Calculated properties

rutile germania, -0.8% uniaxial strain along [001] by PBEsol+D3(BJ) => calculated Eg (direct) 1.649 eV; vs experiment: unstrained GeO2 (rutile, P42/mnm): band gap = 4.68 eV
Li2AgBiS4 [I-42m] by r2SCAN => CBM effective mass 0.39 mₑ
AlGa [P-6m2] by HSE06 => near-Fermi-level density of states (DOS, window half-width ≈ 0.2 eV) 0.336 states/eV per atom
Al4NAs2P [R3m] by HSE12s => calculated bandgap 0.44 eV
Al5As3Sb2 [I-4m2] by revPBE0 => calculated bandgap 2.34 eV
Zn2SeTe [P3m1] by HSE06 => calculated Eg (direct) 1.488 eV; vs experiment: ZnSe0.5Te0.5 (alloy, F-43m): band gap = 2.3 eV
LaBiAl2O6 [I4mm] by r2SCAN => ρ_calc 7.540 g/cm³, ⟨dNN⟩ 1.999 angstrom, a 5.337 angstrom, lattice constant c 7.698 angstrom, average distance from Bi to its 4 nearest neighbors 2.352 angstrom, average distance from La to its 4 nearest neighbors 2.619 angstrom
indium monoselenide [C2/m] by rVV10 (remark: doubtful: it relaxed to a cell whose proportions differ from the given one's by over 8%) => volume 28.0 Å^3/atom
LiZrRhSn [F-43m], -1.5% biaxial strain in the (001) plane by SevenNet-l3i5 (machine-learned potential) => strain energy 1.021 meV atom⁻¹, average in-plane normal stress (+ tensile, − compressive) -0.609 GPa
MgCd4TeS4 [Imm2] by r²SCAN+D3(BJ) (remark: doubtful: it includes the strain energy of another functional's geometry) => E_f -0.90 eV per atom
zincblende beryllium selenide [F-43m], +1.6% biaxial strain in the (110) plane, other dimensions held by r2SCAN => ⟨dNN⟩ 2.254 angstrom, min. Se–1NN distance 2.254 angstrom, longest Se–X distance (X = first-shell neighbor) 2.269 angstrom
Sc3RhNi2 [P4/mmm] by AM05 (remark: doubtful: it includes the strain energy of another functional's geometry) => E_f -0.63 eV per atom